{"formula": "In₂S₇Sn₃", "sg": "P2₁/m", "case": "neutral Sn vacancy (site 1 of 3), 48 atoms per supercell, pure elements as reference", "xc": "DFT-PBEsol", "formation energy [eV]": 1.66}
{"formula": "SeTi₃(010) surface", "sg": "Cmcm", "case": "14.1 Å slab", "xc": "mBEEF", "calculated band gap [eV]": 0.00}
{"formula": "Co₈Ga₇Ni", "sg": "Fd3̄m", "case": "far configuration", "xc": "r²SCAN+rVV10", "density of states within about 0.4 eV of the Fermi level [states/eV per atom]": 0.603, "spin polarisation near the Fermi level [%]": -5.35, "net spin moment of the cell [μB]": 10.66, "largest spin moment on one atom [μB]": 1.124}
{"formula": "hexagonal LiO", "case": "Cr at the Li position (site 1 of 2), sublattice concentration 1/36", "xc": "DFT-PBEsol", "substitution energy [eV]": 1.26}
{"formula": "V4Cr5", "sg": "I4/mmm", "xc": "HISS", "density of states within about 0.2 eV of the Fermi level [states/eV per atom]": 0.597}
{"formula": "CGe₈Sn(112̄0) surface", "sg": "R3m", "case": "3.9 Å slab", "xc": "DFT-PBEsol", "density of states within about 0.2 eV of the Fermi level [states/eV per atom]": 0.338}
{"formula": "IrPt(101̄1) surface", "sg": "R3̄m", "case": "4.7 Å slab", "xc": "DFT-PBEsol", "density of states within about 0.2 eV of the Fermi level [states/eV per atom]": 1.439}
{"formula": "S₂TaTe₂W", "sg": "P3m1", "case": "Sb at the Te position (site 2 of 4), sublattice concentration 1/12", "xc": "r²SCAN+D3(BJ)", "remark": "doubtful: the average over energy may be far from the value at the Fermi level itself, and can even change the other way", "density of states within about 0.4 eV of the Fermi level [states/eV per atom]": 0.478}
{"formula": "Al₅PSb₄", "sg": "I4̄", "case": "neutral Al vacancy (next to 1 P and 3 Sb), 40 atoms per supercell, pure elements as reference", "xc": "DFT-PBEsol", "remark": "doubtful", "formation energy [eV]": 2.81}
{"formula": "MnFeNiGa", "sg": "F-43m", "xc": "HISS", "remark": "doubtful", "volume [Å³/atom]": 13.1}
{"formula": "rock-salt SSr(110) surface", "sg": "Fm3̄m", "case": "8.4 Å slab", "xc": "HISS", "remark": "doubtful: it includes the strain energy of another functional's geometry", "surface energy [J/m2]": 0.89}
{"formula": "AsIn₂Sb", "sg": "Pmc2₁", "xc": "N12", "volume [Å³/atom]": 31.3}